Simulation summary

When Cu2ZnPbS4 in I-42m is calculated with DFT-r2SCAN, the heat of formation is -0.5 eV/atom. We ran DFT-HSE06 on MoIr3 in P6_3/mmc, hexagonal (remark: doubtful: it includes the strain energy of another functional's geometry) and found that its heat of formation is -0.4 eV/atom. We ran DFT-PBEsol on NbAlC in P4/nmm, tetragonal and found that its heat of formation is -0.3 eV/atom. We ran MACE-MPA-0 (machine-learned potential) on C3Si2 in I4_1/amd, tetragonal and found that its heat of formation is 0.5 eV/atom. When Li2CoSnS4 in I-42m, tetragonal is calculated with AM05 (remark: doubtful: it includes the strain energy of another functional's geometry), the heat of formation is -0.6 eV/atom. When KVBrCl5 in Imm2 is calculated with PET-MAD-S 1.6 (machine-learned potential), the heat of formation is -1.4 eV/atom. When Y4SiGe3 in Cm, monoclinic is calculated with WC (remark: doubtful: it includes the strain energy of another functional's geometry), the heat of formation is -1.0 eV/atom. When Si2GeC in Cm, monoclinic is calculated with DFT-r2SCAN, the heat of formation is 0.8 eV/atom. When MgSnF6 in R-3, rhombohedral is calculated with DFT-r2SCAN, the heat of formation is -2.8 eV/atom. We ran optB88-vdW on B2BrI5 in Pm, monoclinic and found that its heat of formation is -0.7 eV/atom. Measurements on Cu3Al (phase not stated) find a formation enthalpy of -16.8 kcal/mol (298 K). When beta1-Cu3Al in Fm-3m, cubic is calculated with rSCAN (remark: doubtful: it includes the strain energy of another functional's geometry), the heat of formation is -0.2 eV/atom. We ran rVV10 on Cr2PtAu5 in I4/mmm (remark: doubtful: it includes the strain energy of another functional's geometry) and found that its heat of formation is 0.1 eV/atom. When RbAcTe2 in P6_3/mmc, hexagonal is calculated with SevenNet-0 (machine-learned potential), the heat of formation is -1.5 eV/atom. When ZnAl2Te4 in Fd-3m, cubic is calculated with DFT-r2SCAN, the heat of formation is -0.5 eV/atom. We ran DFT-r2SCAN on BaScTe2F in P4/mmm and found that its heat of formation is -2.4 eV/atom. We ran PET-MAD-S 1.6 (machine-learned potential) on Al3GaAsSb3 in Pmm2, orthorhombic and found that its heat of formation is -0.3 eV/atom. We ran DFT-HSE06 on KAgSe in Cmcm and found that its heat of formation is -0.8 eV/atom. When Al3Si in Pm-3m, cubic is calculated with PBEsol+D3(BJ), the heat of formation is 0.0 eV/atom. When Ga3AlAsN3 in Pm, monoclinic is calculated with rVV10 (remark: doubtful: it includes the strain energy of another functional's geometry), the heat of formation is -0.3 eV/atom. We ran WC on Pb2Sn2HgS5 in Cm, monoclinic (remark: doubtful: it includes the strain energy of another functional's geometry) and found that its heat of formation is -0.4 eV/atom. When Ti3V in Cmcm, orthorhombic is calculated with DFT-PBEsol, the heat of formation is 0.1 eV/atom. When Mg2InGa in P4/mmm is calculated with DFT-r2SCAN, the heat of formation is -0.1 eV/atom. We ran RPA@PBEsol on CrPdNi4 in F-43m, cubic (remark: not the ground state; doubtful: it includes the strain energy of another functional's geometry) and found that its heat of formation is 0.1 eV/atom. When K4SiCN4 in C2/m, monoclinic is calculated with DFT (LDA) (remark: doubtful: it includes the strain energy of another functional's geometry), the heat of formation is -0.5 eV/atom. When Y3Sc2InN6 in P3m1, trigonal is calculated with DFT-r2SCAN, the heat of formation is -1.7 eV/atom. We ran PBEsol+D3(BJ) on CdHgSTe in Pmm2 (remark: doubtful: it includes the strain energy of another functional's geometry) and found that its heat of formation is -0.3 eV/atom. We ran DFT (LDA) on In3GaAsSb3 in R3m and found that its heat of formation is -0.1 eV/atom. We ran r2SCAN+SOC on Ti2Li in I4/mmm, tetragonal and found that its heat of formation is 0.1 eV/atom. When KRbLaYTe2S2 in P2/m, monoclinic is calculated with DFT-HSE06, the heat of formation is -1.8 eV/atom. We ran DFT-PBEsol on CdGaAsS in R3m, rhombohedral and found that its heat of formation is -0.5 eV/atom. When Ba2BO3Br in P-3m1 is calculated with DFT-r2SCAN, the heat of formation is -3.0 eV/atom. We ran DFT-r2SCAN on Na2LiSb in P6_3/mmc, hexagonal and found that its heat of formation is -0.6 eV/atom.